Simulation summary

* CH3CeO7S in P43: r2SCAN+U elastic constant (C16) 3.4 GPa
* C6H8MnN8O4 in Pnnm: r2SCAN+rVV10 (remark: elastically unstable) elastic constant (C44) -2.2 GPa, elastic constant (C55) 0.0 GPa, elastic constant (C66) 3.6 GPa
* Ir3Si5 in P21/c: DFT-r2SCAN elastic constant (C44) 129 GPa, elastic constant (C55) 119 GPa, elastic constant (C66) 99.8 GPa, elastic constant (C15) -21.8 GPa, elastic constant (C25) -11.9 GPa, elastic constant (C35) 2.7 GPa
* TiCo6P4 in P-6m2: DFT-r2SCAN elastic constant (C11) 394 GPa, elastic constant (C12) 154 GPa, elastic constant (C13) 155 GPa, elastic constant (C33) 385 GPa, elastic constant (C44) 88.5 GPa
* β-zinc phosphate in P21/c: DFT-r2SCAN elastic constant (C46) -4.2 GPa
* Lu4Os7Ge6 in Im-3m: DFT-r2SCAN elastic constant (C11) 324 GPa, elastic constant (C12) 119 GPa, elastic constant (C44) 90.0 GPa
* YPdAl3 in Pnma: DFT-r2SCAN elastic constant (C44) 70.3 GPa, elastic constant (C55) 37.6 GPa, elastic constant (C66) 59.1 GPa
* zinc blende indium bismuthide: r2SCAN+rVV10 elastic constant (C11) 52.2 GPa, elastic constant (C12) 31.4 GPa, elastic constant (C44) 22.2 GPa
* Ca2MgPt2Al3 in Cm: DFT-r2SCAN elastic constant (C46) 3.7 GPa
* trigallium heptachloride in Pna21: r2SCAN+rVV10 elastic constant (C11) 19.2 GPa, elastic constant (C12) 6.3 GPa, elastic constant (C13) 8.2 GPa, elastic constant (C22) 21.4 GPa, elastic constant (C23) 11.9 GPa, elastic constant (C33) 14.1 GPa
* La2Ir4GeSb3 in P-4m2: DFT-r2SCAN elastic constant (C11) 204 GPa, elastic constant (C12) 95.4 GPa, elastic constant (C13) 131 GPa, elastic constant (C33) 218 GPa, elastic constant (C44) 54.6 GPa, elastic constant (C66) 35.9 GPa
* SrPd2Bi2 in P21/m: r2SCAN+rVV10 elastic constant (C44) 17.3 GPa, elastic constant (C55) 16.3 GPa, elastic constant (C66) 15.1 GPa, elastic constant (C15) 4.6 GPa, elastic constant (C25) -3.1 GPa, elastic constant (C35) -0.3 GPa
* ordered Ba1.5Ca0.5Sn in Ibam: DFT-r2SCAN elastic constant (C44) 12.1 GPa, elastic constant (C55) 17.6 GPa, elastic constant (C66) 14.0 GPa
* YTiCo in P4/nmm: DFT-r2SCAN elastic constant (C11) 121 GPa, elastic constant (C12) 107 GPa, elastic constant (C13) 70.6 GPa, elastic constant (C33) 110 GPa, elastic constant (C44) 22.2 GPa, elastic constant (C66) 29.4 GPa
* Ag2AsS2 in Pc: DFT-r2SCAN elastic constant (C46) -4.5 GPa
* C21H21OP in R3: r2SCAN+rVV10 elastic constant (C15) -1.7 GPa
* titanium(III) oxide in P-1: r2SCAN+U elastic constant (C11) 337 GPa, elastic constant (C12) 163 GPa, elastic constant (C13) 154 GPa, elastic constant (C22) 246 GPa, elastic constant (C23) 124 GPa, elastic constant (C33) 218 GPa
* Ta3V2Mo3 in Immm: DFT-r2SCAN elastic constant (C11) 386 GPa, elastic constant (C12) 145 GPa, elastic constant (C13) 145 GPa, elastic constant (C22) 344 GPa, elastic constant (C23) 180 GPa, elastic constant (C33) 349 GPa
* BaCuZn2 in R3m: DFT-r2SCAN elastic constant (C11) 103 GPa, elastic constant (C12) 38.3 GPa, elastic constant (C13) 19.1 GPa, elastic constant (C33) 77.7 GPa, elastic constant (C44) 2.9 GPa, elastic constant (C14) -0.5 GPa
* Sr3TiMoO7 in Imm2: r2SCAN+U elastic constant (C11) 329 GPa, elastic constant (C12) 76.6 GPa, elastic constant (C13) 84.5 GPa, elastic constant (C22) 268 GPa, elastic constant (C23) 91.5 GPa, elastic constant (C33) 268 GPa
* WP5O15 in P21/m: r2SCAN+U+rVV10 elastic constant (C46) -2.9 GPa
* MnAg3Zn4 in P4/mmm: DFT-r2SCAN elastic constant (C11) 153 GPa, elastic constant (C12) 62.0 GPa, elastic constant (C13) 98.5 GPa, elastic constant (C33) 109 GPa, elastic constant (C44) 63.2 GPa, elastic constant (C66) 32.7 GPa
* InGeTe2 in R-3m: r2SCAN+rVV10 elastic constant (C11) 83.8 GPa, elastic constant (C12) 33.4 GPa, elastic constant (C13) 41.1 GPa, elastic constant (C33) 74.8 GPa, elastic constant (C44) 32.5 GPa, elastic constant (C14) 12.1 GPa
* V2Se in P4/nmm: r2SCAN+rVV10 elastic constant (C11) 269 GPa, elastic constant (C12) 65.1 GPa, elastic constant (C13) 18.8 GPa, elastic constant (C33) 77.2 GPa, elastic constant (C44) 17.1 GPa, elastic constant (C66) 104 GPa
* Ca2Sb2O2Se3 in C2/m: DFT-r2SCAN (remark: elastically unstable) elastic constant (C46) -13.5 GPa
* Th2O(PO4)2 in Cmce: DFT-r2SCAN elastic constant (C44) 31.2 GPa, elastic constant (C55) 24.6 GPa, elastic constant (C66) 18.9 GPa
* IrPd2Sn4 in R-3m: DFT-r2SCAN elastic constant (C11) 157 GPa, elastic constant (C12) 104 GPa, elastic constant (C13) 76.5 GPa, elastic constant (C33) 187 GPa, elastic constant (C44) 48.4 GPa, elastic constant (C14) 3.3 GPa
* lead(II) hexanoate in P-1: r2SCAN+rVV10 elastic constant (C24) -0.1 GPa, elastic constant (C25) -0.5 GPa, elastic constant (C26) 0.6 GPa, elastic constant (C34) -2.5 GPa, elastic constant (C35) -0.9 GPa, elastic constant (C36) -0.7 GPa
* K2Na4Be2O5 in P42/mnm: DFT-r2SCAN elastic constant (C11) 97.4 GPa, elastic constant (C12) 54.3 GPa, elastic constant (C13) 34.8 GPa, elastic constant (C33) 102 GPa, elastic constant (C44) 7.8 GPa, elastic constant (C66) 51.8 GPa
* BiGeTe3 in P21/m: r2SCAN+rVV10 elastic constant (C44) 3.8 GPa, elastic constant (C55) 11.0 GPa, elastic constant (C66) 12.2 GPa, elastic constant (C15) -4.0 GPa, elastic constant (C25) -3.0 GPa, elastic constant (C35) -3.0 GPa
* CsC4O3N2H4I in P-1: DFT-r2SCAN elastic constant (C24) 1.0 GPa, elastic constant (C25) 0.2 GPa, elastic constant (C26) 3.1 GPa, elastic constant (C34) 1.1 GPa, elastic constant (C35) 0.7 GPa, elastic constant (C36) 1.6 GPa
* Fe2Ni2PdPt2 in C2/m: DFT-r2SCAN elastic constant (C46) 11.6 GPa